Computed values

[DFT-r2SCAN] double perovskite Sr2EuRuO6, at 600 K: force from third-order IFCs as % of that from second-order IFCs at classical thermal displacements = 22, four-phonon share of heat-carrying phonon scattering in per cent = 13, coherence contribution to lattice thermal conductivity in percent = 30
[DFT-r2SCAN] Ba2CuO2F2 (I4/mmm, No. 139), at 300 K: force from third-order IFCs as % of that from second-order IFCs at classical thermal displacements = 19, four-phonon share of heat-carrying phonon scattering in per cent = 11, coherence contribution to lattice thermal conductivity in percent = 7
[r2SCAN+rVV10] Ba6PdSe5 (C2/m, No. 12), at 300 K: force from third-order IFCs as % of that from second-order IFCs at classical thermal displacements = 21, four-phonon share of heat-carrying phonon scattering in per cent = 12
[r2SCAN+rVV10] PdSiS3 (C2/m, No. 12), at 300 K: force from third-order IFCs as % of that from second-order IFCs at classical thermal displacements = 16, four-phonon share of heat-carrying phonon scattering in per cent = 11, coherence contribution to lattice thermal conductivity in percent = 1
[r2SCAN+U] AgZnNi2F8 (C2/m), at 600 K: force from third-order IFCs as % of that from second-order IFCs at classical thermal displacements = 30, four-phonon share of heat-carrying phonon scattering in per cent = 21, coherence contribution to lattice thermal conductivity in percent = 29
[DFT-r2SCAN] Hg2Sb2O7 (Fd-3m), at 300 K: force from third-order IFCs as % of that from second-order IFCs at classical thermal displacements = 14, four-phonon share of heat-carrying phonon scattering in per cent = 8, coherence contribution to lattice thermal conductivity in percent = 9
[DFT-r2SCAN] La3AlCrS7 (P21, No. 4), at 600 K: force from third-order IFCs as % of that from second-order IFCs at classical thermal displacements = 26, four-phonon share of heat-carrying phonon scattering in per cent = 15, coherence contribution to lattice thermal conductivity in percent = 52
[r2SCAN+U] Fe2TiO5 (Cmcm, No. 63), at 600 K: force from third-order IFCs as % of that from second-order IFCs at classical thermal displacements = 21, four-phonon share of heat-carrying phonon scattering in per cent = 15, coherence contribution to lattice thermal conductivity in percent = 20
[r2SCAN+rVV10] Sm3Au3Bi4 (I-43d, No. 220), at 600 K: force from third-order IFCs as % of that from second-order IFCs at classical thermal displacements = 28, four-phonon share of heat-carrying phonon scattering in per cent = 8, coherence contribution to lattice thermal conductivity in percent = 21
[DFT-r2SCAN] CdGaON (Pca21, No. 29), at 600 K: force from third-order IFCs as % of that from second-order IFCs at classical thermal displacements = 25, four-phonon share of heat-carrying phonon scattering in per cent = 15, coherence contribution to lattice thermal conductivity in percent = 4
[DFT-r2SCAN] NaGeSbO5 (C2/c), at 300 K: force from third-order IFCs as % of that from second-order IFCs at classical thermal displacements = 15, four-phonon share of heat-carrying phonon scattering in per cent = 21, coherence contribution to lattice thermal conductivity in percent = 12
[r2SCAN+rVV10] SrCaMgAs2 (Cmc21, No. 36), at 300 K: force from third-order IFCs as % of that from second-order IFCs at classical thermal displacements = 17, four-phonon share of heat-carrying phonon scattering in per cent = 8, coherence contribution to lattice thermal conductivity in percent = 5
[DFT-r2SCAN] Hf2N2S (P-3m1), at 600 K: force from third-order IFCs as % of that from second-order IFCs at classical thermal displacements = 18, four-phonon share of heat-carrying phonon scattering in per cent = 9, coherence contribution to lattice thermal conductivity in percent = 3
[DFT-r2SCAN] C15 NbCr2 (Fd-3m), at 600 K: force from third-order IFCs as % of that from second-order IFCs at classical thermal displacements = 12, four-phonon share of heat-carrying phonon scattering in per cent = 8, coherence contribution to lattice thermal conductivity in percent = 1
[DFT-r2SCAN] LaBN2 (P-1, No. 2), at 300 K: force from third-order IFCs as % of that from second-order IFCs at classical thermal displacements = 12, four-phonon share of heat-carrying phonon scattering in per cent = 5, coherence contribution to lattice thermal conductivity in percent = 6
[DFT-r2SCAN] BaSnO2 (P21/c, No. 14), at 300 K: force from third-order IFCs as % of that from second-order IFCs at classical thermal displacements = 21, four-phonon share of heat-carrying phonon scattering in per cent = 13, coherence contribution to lattice thermal conductivity in percent = 19
[DFT-r2SCAN] AgGeTeO6 (C2/c), at 600 K: force from third-order IFCs as % of that from second-order IFCs at classical thermal displacements = 18, four-phonon share of heat-carrying phonon scattering in per cent = 13, coherence contribution to lattice thermal conductivity in percent = 8
[r2SCAN+U] Mg5VO6 (C2/m, No. 12), at 300 K: force from third-order IFCs as % of that from second-order IFCs at classical thermal displacements = 13, four-phonon share of heat-carrying phonon scattering in per cent = 6
[DFT-r2SCAN] SrSnTeO6 (P312, No. 149), at 300 K: force from third-order IFCs as % of that from second-order IFCs at classical thermal displacements = 13, four-phonon share of heat-carrying phonon scattering in per cent = 5, coherence contribution to lattice thermal conductivity in percent = 2
[r2SCAN+rVV10] TaS4 (C2/c, No. 15), at 600 K: force from third-order IFCs as % of that from second-order IFCs at classical thermal displacements = 23, four-phonon share of heat-carrying phonon scattering in per cent = 16, coherence contribution to lattice thermal conductivity in percent = 6
[DFT-r2SCAN] La2Be2GeO7 (P-421m), at 600 K: force from third-order IFCs as % of that from second-order IFCs at classical thermal displacements = 22, four-phonon share of heat-carrying phonon scattering in per cent = 8, coherence contribution to lattice thermal conductivity in percent = 18
[r2SCAN+rVV10] InSbSe4 (P2/m, No. 10), at 600 K: force from third-order IFCs as % of that from second-order IFCs at classical thermal displacements = 26, four-phonon share of heat-carrying phonon scattering in per cent = 10, coherence contribution to lattice thermal conductivity in percent = 7
[r2SCAN+rVV10] K2SnAs2S6 (P-3, No. 147), at 600 K: force from third-order IFCs as % of that from second-order IFCs at classical thermal displacements = 27, four-phonon share of heat-carrying phonon scattering in per cent = 25, coherence contribution to lattice thermal conductivity in percent = 31
[DFT-r2SCAN] LiRaYS3 (Cmcm, No. 63), at 600 K: force from third-order IFCs as % of that from second-order IFCs at classical thermal displacements = 26, four-phonon share of heat-carrying phonon scattering in per cent = 17, coherence contribution to lattice thermal conductivity in percent = 12